{"compound": "Ca2Pt6GaB", "space_group": "No. 166", "method": "r2SCAN", "ε1 at 633 nm": 0.51, "imaginary permittivity ε″ at 633 nm": 20}
{"compound": "CaMg2Au4Ga", "space_group": "No. 166", "method": "r2SCAN", "ε1 at 633 nm": -11, "imaginary permittivity ε″ at 633 nm": 22}